Calculated properties

AsN9 (No. 14) by DFT (r2SCAN) => electronic contribution to the dielectric constant from r2SCAN 3.01
Lu2W3O12 (Pbcn) by hybrid DFT (HSE06) => calculated energy band gap 6.2 eV
ordered Mg0.8Hg0.2S (No. 160) by hybrid DFT (HSE06) => calculated minimum vertical gap between the valence and conduction bands 2.28 eV, calculated energy gap including spin-orbit interaction 2.27 eV, density 3.26 g/cm3, formation energy ΔEcp relative to the most competing phases 23 meV per atom
BeCdSn2P4 (No. 82) by PBEsol, with HSE06's band energies => weighted hole mobility μ(m*_DOS/me)^(3/2) 110 cm²/Vs, hole mobility perpendicular to the c axis in a tetragonal, trigonal or hexagonal crystal 370 cm²/Vs
ordered CdSe0.8S0.2 (No. 44), (152) face by r2SCAN+rVV10 => E_surf 0.5 J m⁻²
Gd3GaS6 (Cmc21) by DFT (r2SCAN) (remark: the magnetic order is undecided) => largest atomic magnetic moment 6.97 Bohr magnetons, saturation magnetisation μ_0M_s 0.00 T, E(lowest non-FM order) − E(FM) -1 meV per magnetic atom
Sc2Ge2O7 (Fd-3m), (111) surface by DFT (r2SCAN) (remark: may be polar) => E_surf 1.9 J m⁻²
ZnMnGa4S8 (No. 81) by r2SCAN+rVV10 => mean atomic volume 21 Å³/atom